First-principles data

1. Ba3TaTi2O9 (P4/mmm), -4.5% uniaxial strain along [100]: r²SCAN (remark: doubtful) density of states within about 0.4 eV of the Fermi level 0.165 states/eV per atom, spin polarisation near the Fermi level 38.26 %
2. Ni2PdRu2Si10 (R3m, rhombohedral): vdW-DF-C09 density of states within about 0.4 eV of the Fermi level 0.323 states/eV per atom
3. Ta2Nb2VMoN6 (P-6), +1% uniaxial strain along [0001]: GGA-PBEsol density of states within about 0.4 eV of the Fermi level 0.351 states/eV per atom, energy relative to the unstrained cell 1.768 meV/atom, uniaxial stress, positive in tension 5.388 GPa
4. Co3NiSi8 (Cmmm, orthorhombic): GGA-PBE density of states within about 0.4 eV of the Fermi level 0.275 states/eV per atom
5. CaCo4O8 (R-3m, rhombohedral): optB86b-vdW (remark: doubtful) density of states within about 0.4 eV of the Fermi level 0.572 states/eV per atom, spin polarisation near the Fermi level -61.93 %
6. Al2Mn2PbSi (P4mm, tetragonal), no spin: rSCAN density of states within about 0.4 eV of the Fermi level 0.840 states/eV per atom
7. ordered NiGe0.25Si0.75 (P21, monoclinic), -1.5% biaxial strain in the (001) plane: GGA-PBE density of states within about 0.4 eV of the Fermi level 0.300 states/eV per atom, energy relative to the unstrained cell 2.773 meV/atom, mean in-plane stress, positive in tension -2.263 GPa
8. Al4CoNd (Pmma, orthorhombic): GGA-PBEsol density of states within about 0.4 eV of the Fermi level 1.127 states/eV per atom, spin polarisation near the Fermi level 79.51 %, largest spin moment on one atom 3.029 μB
9. WMo7N8 (P3m1): r²SCAN density of states within about 0.4 eV of the Fermi level 0.358 states/eV per atom
10. Al9NbTa2 (C2/m, monoclinic): r²SCAN density of states within about 0.4 eV of the Fermi level 0.138 states/eV per atom
11. N8Nb4Ta3Zr (P3m1, trigonal): GGA-PBEsol density of states within about 0.4 eV of the Fermi level 0.232 states/eV per atom
12. O8Ru3 (Cmmm, orthorhombic): r²SCAN density of states within about 0.4 eV of the Fermi level 0.526 states/eV per atom
13. ordered Pd2Ge0.5Si0.5 (Pmn21, orthorhombic), on the lattice of Ni4GeSi: LAK density of states within about 0.4 eV of the Fermi level 0.230 states/eV per atom
14. NbSn2 (Fddd, orthorhombic): GGA-PBE density of states within about 0.4 eV of the Fermi level 0.505 states/eV per atom
15. O8Ru3Ti (P2/m, monoclinic), -3% biaxial strain in the (001) plane: GGA-PBE density of states within about 0.4 eV of the Fermi level 0.645 states/eV per atom
16. C6Cr2Ta3W (P3, trigonal): GGA-PBEsol density of states within about 0.4 eV of the Fermi level 0.422 states/eV per atom
17. niobium dioxide (NbO2) (C2/m, monoclinic), -4.5% uniaxial strain along [001]: GGA-PBEsol (remark: doubtful: the average over energy may be far from the value at the Fermi level itself, and can even change the other way) density of states within about 0.4 eV of the Fermi level 0.311 states/eV per atom
18. AgAlMn2 (P4/mmm, tetragonal), no spin: GGA-PBE density of states within about 0.4 eV of the Fermi level 1.671 states/eV per atom
19. Nb2P3Ta (Cm, monoclinic), Cm order with 42% unlike pairs: GGA-PBE density of states within about 0.4 eV of the Fermi level 0.233 states/eV per atom
20. Si11Sn (C222, orthorhombic), +0.8% biaxial strain in the (001) plane: r²SCAN density of states within about 0.4 eV of the Fermi level 0.342 states/eV per atom, mean in-plane stress, positive in tension 1.601 GPa
21. AgF3Rb (Pm-3m, cubic), started as Cmmm: GGA-PBE density of states within about 0.4 eV of the Fermi level 0.301 states/eV per atom, shear modulus (Hill average) 20.34 GPa, Young's modulus (Hill average) 54.43 GPa, elastic constant C11 94.29 GPa, elastic constant C12 37.04 GPa, elastic constant C44 16.13 GPa
22. MoSi8Ti2V (C222, orthorhombic), +6.75% shear strain between [100] and [001]: r²SCAN density of states within about 0.4 eV of the Fermi level 0.343 states/eV per atom
23. Co2Ni2RuSi10 (R3m, rhombohedral), +3.6% biaxial strain in the (0001) plane: GGA-PBEsol density of states within about 0.4 eV of the Fermi level 0.342 states/eV per atom, energy relative to the unstrained cell 26.51 meV/atom, mean in-plane stress, positive in tension 9.033 GPa
24. Bi2Co3P2 (C2/m, monoclinic): WC density of states within about 0.4 eV of the Fermi level 0.870 states/eV per atom
25. BaFe4Sb12 (Im-3, cubic): r2SCAN+rVV10 (remark: doubtful) density of states within about 0.4 eV of the Fermi level 0.378 states/eV per atom, spin polarisation near the Fermi level -82.86 %
26. Co5Ge6HfNi (Cmm2, orthorhombic), at 10 GPa: vdW-DF-cx density of states within about 0.4 eV of the Fermi level 0.683 states/eV per atom, largest spin moment on one atom 0.004 μB
27. Nb2S2SeTe (R3m, rhombohedral), -0.75% biaxial strain in the (0001) plane: PBE+D3(BJ) density of states within about 0.4 eV of the Fermi level 0.766 states/eV per atom, mean in-plane stress, positive in tension -1.617 GPa
28. Ge4Li9 (P63/mmc, hexagonal), +2.4% uniaxial strain along [0001], other dimensions held: GGA-PBE density of states within about 0.4 eV of the Fermi level 0.214 states/eV per atom, energy relative to the unstrained cell 3.057 meV/atom, uniaxial stress, positive in tension 2.318 GPa
29. CHf3N2 (P21/m, monoclinic): GGA-PBEsol density of states within about 0.4 eV of the Fermi level 0.252 states/eV per atom
30. NbMoN2 (P-6), -1.5% uniaxial strain along [11-20]: GGA-PBEsol density of states within about 0.4 eV of the Fermi level 0.523 states/eV per atom, energy relative to the unstrained cell 1.978 meV/atom, uniaxial stress, positive in tension -3.629 GPa
31. FeNi2Re (Pmmm, orthorhombic): GGA-PBEsol (remark: not the ground state) density of states within about 0.4 eV of the Fermi level 1.131 states/eV per atom, largest spin moment on one atom 2.181 μB
32. C5HfNb2Ta2 (P-1, triclinic), P-1 order: AM05 density of states within about 0.4 eV of the Fermi level 0.305 states/eV per atom